r²SCAN run on Mn2Au5 (space group C2/m), (001) face, half a layer of Au termination above Au, Mn, Au, Au and Mn finished: change in distance of the outermost Au atoms from the slab midplane on relaxation = -0.16 Å
r²SCAN run on Yb2Sn (space group P6_3/mmc), (10-10) face, half a layer of Yb termination above YbSn finished: change in distance of the outermost Yb atoms from the slab midplane on relaxation = -0.35 Å
r2SCAN+rVV10 run on rock-salt LaTe (space group Fm-3m), (111) face, half a layer of Te termination above La finished: change in distance of the outermost Te atoms from the slab midplane on relaxation = -0.04 Å
r²SCAN run on CaSi2B2O8 (space group Pnma), (001) surface, ending in Si2O2 over O finished: change in distance of the outermost O atoms from the slab midplane on relaxation = 0.36 Å, change in distance of the outermost Si atoms from the slab midplane on relaxation = -0.90 Å
r2SCAN+rVV10 run on KU2Se6 (space group Immm), (001) face, half a layer of K termination above 2 Se finished: change in distance of the outermost K atoms from the slab midplane on relaxation = -0.33 Å
r2SCAN+rVV10 run on Sr2Sb (space group I4/mmm), (101) face, half a layer of Sr termination above Sr and Sb finished: change in distance of the outermost Sr atoms from the slab midplane on relaxation = 0.44 Å
r2SCAN+rVV10 run on Ba3Al2As4 (space group Pnma), (011) surface, ending in Ba over As finished: change in distance of the outermost Ba atoms from the slab midplane on relaxation = -0.20 Å
r²SCAN run on TbNi2B2 (space group C2/c), (101) face, NiB termination above Tb finished: change in distance of the outermost B atoms from the slab midplane on relaxation = -0.07 Å, change in distance of the outermost Ni atoms from the slab midplane on relaxation = -0.10 Å
r²SCAN run on Sr4PdO6 (space group R-3c), (11-20) face, 2 Sr termination above 2 O finished: change in distance of the outermost Sr atoms from the slab midplane on relaxation = -0.21 Å
r2SCAN+rVV10 run on CsAu3Se2 (space group P-3m1), (0001) surface, ending in half a plane of Cs over Se finished: change in distance of the outermost Cs atoms from the slab midplane on relaxation = -0.42 Å
r²SCAN run on BiZn2VO6 (space group P-1), (010) face, O termination above ZnO finished: change in distance of the outermost O atoms from the slab midplane on relaxation = -0.13 Å
r2SCAN+rVV10 run on wurtzite InBi, (10-10) face, InBi termination above InBi finished: change in distance of the outermost In atoms from the slab midplane on relaxation = -0.68 Å, change in distance of the outermost Bi atoms from the slab midplane on relaxation = 0.30 Å
r2SCAN+U run on Ba2MnO3 (space group C2/c), (10-1) face, BaMn termination above BaO2 finished: change in distance of the outermost Ba atoms from the slab midplane on relaxation = -0.29 Å, change in distance of the outermost Mn atoms from the slab midplane on relaxation = -0.23 Å
r²SCAN run on γ-Nb4N3 (space group I4/mmm), (101) surface, ending in half a plane of Nb over NbN finished: change in distance of the outermost Nb atoms from the slab midplane on relaxation = -0.29 Å
r2SCAN+rVV10 run on LiNO3·3H2O (space group Cmcm), (001) face, half a layer of Li termination above O finished: change in distance of the outermost Li atoms from the slab midplane on relaxation = -0.31 Å
r²SCAN run on Pd2RhTe4 (space group C2/m), (110) surface, ending in Te over Pd finished: change in distance of the outermost Te atoms from the slab midplane on relaxation = -0.17 Å
r²SCAN run on diopside-type CaMgGe2O6, (110) face, O termination above Ca finished: change in distance of the outermost O atoms from the slab midplane on relaxation = -0.03 Å
r²SCAN run on Sr3Mg4In4 (space group Immm), (121) surface, ending in Mg over In finished: change in distance of the outermost Mg atoms from the slab midplane on relaxation = -0.13 Å
r²SCAN run on SrCa5O6 (space group C2/m), (131) face, SrCa5O6 termination above SrCa5O6 finished: change in distance of the outermost O atoms from the slab midplane on relaxation = -0.06 Å, change in distance of the outermost Ca atoms from the slab midplane on relaxation = -0.06 Å, change in distance of the outermost Sr atoms from the slab midplane on relaxation = 0.13 Å
r²SCAN run on BaUTiO6 (space group P21/c), (011) surface, ending in Ba over O, O and TiO finished: change in distance of the outermost Ba atoms from the slab midplane on relaxation = -0.49 Å
r²SCAN run on In2AlN3 (space group Cmc21), (310) surface, ending in N over In finished: change in distance of the outermost N atoms from the slab midplane on relaxation = 0.02 Å
r²SCAN run on C15 ScNi2, (100) face, half a layer of Sc termination above 2 Ni finished: change in distance of the outermost Sc atoms from the slab midplane on relaxation = -0.17 Å
r²SCAN run on Ca5Pt2 (space group C2/c), (100) face, Ca termination above Pt finished: change in distance of the outermost Ca atoms from the slab midplane on relaxation = -0.10 Å
r²SCAN run on DyCu2Ge2 (space group I4/mmm), (001) face, half a layer of Dy termination above Ge finished: change in distance of the outermost Dy atoms from the slab midplane on relaxation = -0.49 Å
r2SCAN+rVV10 run on PbVO3Cl (space group Pnma), (101) face, Cl termination above Pb, Cl, O and Pb finished: change in distance of the outermost Cl atoms from the slab midplane on relaxation = 0.20 Å
r2SCAN+rVV10 run on Ag2SnTe2S (space group Cmc2_1), (110) face, SnTeS termination above Ag finished: change in distance of the outermost Te atoms from the slab midplane on relaxation = 0.14 Å, change in distance of the outermost Sn atoms from the slab midplane on relaxation = -0.66 Å, change in distance of the outermost S atoms from the slab midplane on relaxation = 0.07 Å
r²SCAN run on BaCaV2O7 (space group Pnma), (001) face, O termination above O and O finished: change in distance of the outermost O atoms from the slab midplane on relaxation = 0.02 Å
r²SCAN run on ScSnO2 (space group R-3m), (0001) surface, ending in half a plane of Sn over O finished: change in distance of the outermost Sn atoms from the slab midplane on relaxation = -0.51 Å
r2SCAN+rVV10 run on Rb2ZnBr4 (space group P2_1/c), (001) face, Br termination above Rb finished: change in distance of the outermost Br atoms from the slab midplane on relaxation = -0.02 Å
r²SCAN run on CaBi2O4 (space group C2/c), (10-1) face, O termination above O and Ca2Bi2 finished: change in distance of the outermost O atoms from the slab midplane on relaxation = -0.10 Å
r²SCAN run on MgIr3Ga2 (space group P4/mmm), (100) face, half a layer of MgGa2 termination above 3 Ir finished: change in distance of the outermost Mg atoms from the slab midplane on relaxation = -0.11 Å, change in distance of the outermost Ga atoms from the slab midplane on relaxation = -0.29 Å
r²SCAN run on Sr4Ga(CN2)N3 (space group P2_1/c), (010) face, half a layer of Sr termination above Sr finished: change in distance of the outermost Sr atoms from the slab midplane on relaxation = -0.16 Å